Calculated properties

Sr-substituted m-phase ZrO2 (P21/c) with a Sr cation fraction of 6.25% and a compensating O-vacancy fraction of 3.12%, epitaxially strained to the (001) plane of the polar phase at 0% biaxial strain, in its own lowest-energy orientation, single Zr30Sr2O62 SQS by DFT-PBEsol (remark: not checked against measurements) => relative energy (polar Pca2_1 film = 0) -8.8 meV per formula unit
first transition state in the aqueous cleavage of the Si-C bond of SiF3-C2H5 (a cluster model of a low-k film, as made or after a plasma) by water, 3 further explicit waters, in pure water, associative path; at this point: Si-O forms by B3LYP-D4/C-PCM => Si–C(leaving group) distance 1.832 angstrom, imag. freq. (abs. value) 51 cm^-1, forming Si–O bond distance 2.779 angstrom, entering group–reaction centre–leaving group angle 83 degrees
silicon carbide (SiC) (space group P63mc, no. 186), molybdenum on the silicon sublattice at a threading edge dislocation with b = 1/3⟨11-20⟩, 4H polytype, b = 1/3⟨11-20⟩, line direction [0001], slip plane (1-100), lowest-energy core found, defect spacing 10.1 Å along the line by HSE06 on r2SCAN geometries (remark: not checked against measurements) => stable q (core site, EF − EV = Eg/2) 0.00 e, thermodynamically stable defect charge state in bulk, midgap Fermi level 0.00 e, charge transition level ε(0/-1) at the dislocation core, relative to the bulk VBM 1.59 eV, ε(+2/+1) − E_VBM in the bulk 0.53 eV, ε(+1/0) − E_VBM in the bulk 1.18 eV, ε(0/-1) − E_VBM in the bulk 3.06 eV
adsorbate-free Rh(111) surface, ordered monolayer of the thiol C6H6S (R-SH → RS* + ½ H2, R = phenyl) by BEEF-vdW on rev-vdW-DF2 geometries (remark: this kind of calculation missed its lab check; at one density or more, a ring has leant over, and binds through its carbons) => molecular areal density of lowest energy per molecule (candidates 3.22, 4.02 and 4.6) 4.60 molecules/nm²
aqueous conversion of [Ce(NO2)(H2O)7]²⁺ (capped square antiprismatic, doublet, ligand bound by 2 O) to [Ce(NO2)(H2O)7]²⁺ (square antiprismatic, doublet, ligand bound by 1 O), ligand, in any protonation state: nitrite by ωB97M-V/SMD//B3LYP-D4 with 12 explicit outer waters and a learned potential's vibrations (remark: not checked against measurements; unsure by about 10 kJ/mol) => ΔG° at 25 °C 17.0 kJ/mol
wurtzite gallium nitride (space group P63mc, no. 186), nearest-neighbor F_N–As_N pair, charge +1, spin 1/2, about C1 symmetry, nucleus: As with 4 Ga at 2.27 to 2.31 Å, part of the defect, 2.28 Å from the atom with the most spin by r2SCAN on HSE06 geometries (remark: this charge is never the stable one) => ⁷⁵As nuclear quadrupole coupling constant 40.4 MHz, net spin within the atom's Voronoi cell 0.026 electrons
bare copper (110) substrate, band of the symmetric Cu-Cl stretch of Cl bonded to two Cu (one mode per cell) at the reacting site after the step MoO2Cl2 → MoO2Cl* + Cl*, 1.1 nm² supercell by DFT-PBEsol (remark: not checked against measurements; the product may have lower forms) => absolute IR intensity A per cell (E-field perpendicular to the surface) 3.5 km/mol
HfO2(001) (monoclinic, hydroxylated, bridging OH at 7.6 nm⁻²), F atom (bonded to Xe, and to Hf of the surface) of intact adsorbed XeF2, adsorbed at a surface density of 0.95 × 10¹⁴ per cm² by r2SCAN ΔSCF on r2SCAN+rVV10 geometries (remark: not checked against measurements; at best metastable, as a reacted form is lower; less sure, as electrons probably drifted into a level that the hole pulls down) => ΔBE(F 1s) vs. F bonded to Xe in XeF2(g) -0.69 eV, final-state contribution to the F 1s core-level shift relative to F bonded to Xe in gas-phase XeF2 -1.65 eV